harmonic transition-state theory on r2SCAN+rVV10//rev-vdW-DF2 run on SiH2I2* → SiH2I* + I* step on Si-terminated Mo3Si(110) at a CO precoverage of 3.0 nm⁻², lateral cell area: 1.35 nm² (remark: the same calculation in rev-vdW-DF2 missed its lab check on clean surfaces' barriers; an adsorbed state may be short-lived) finished: log10 of the backward rate constant in s⁻¹ (300 °C, per site at unit coverages) = 7.8
r2SCAN+rVV10 run on bare Mo(110) surface, band of the umbrella of CH3 bonded to C (mixed with the antisymmetric deformation of CH3 bonded to C; the lower in wavenumber of 2 such; 2 modes per cell) at the reacting site after the step ZnEt2 → ZnEt* + Et*, A_cell = 1.1 nm² (remark: the product may have lower forms) finished: share of the named motion in the band = 76 %
binary-encounter-Bethe (BEB) theory on G0W0 levels//ωB97X-D3(BJ) run on gaseous GeF3I, name: trifluoroiodogermane (remark: not checked against measurements) finished: electron-impact ionization rate coefficient (Maxwellian electrons, kT = 2 eV) = 1.5e-16 m³/s, electron-impact ionization rate coefficient (Maxwellian electrons, kT = 3 eV) = 1.5e-15 m³/s, electron-impact ionization rate coefficient (Maxwellian electrons, kT = 5 eV) = 1.1e-14 m³/s, electron-impact ionization rate coefficient (Maxwellian electrons, kT = 10 eV) = 6.4e-14 m³/s
LAK on r2SCAN geometries run on In2O3 (amorphous), O atom (bonded to 4 In; 3.58 Å from the defect) at interstitial H (charge +1; as a hydroxyl; nearest metals In at 2.6 Å, In at 2.7 Å, In at 2.7 Å, In at 2.9 Å and In at 2.9 Å) (remark: such values missed their lab check; a learned potential made the glass) finished: quadrupole coupling C_Q of ¹⁷O = 1.25 MHz